DFT results

an O vacancy near the interface of Al2O3 on As-terminated In0.5Ga0.5As(001) (4.1 Å into the amorphous Al2O3 from interface 1, the upper As-terminated (001) face of In0.5Ga0.5As against Al2O3, at a site bonded to 3 Al) was studied in r2SCAN (remark: one site in one model; shallow levels aren't counted), where its q (E_VBM ≤ EF ≤ E_CBM, In₀.₅Ga₀.₅As) equals 0.00 e.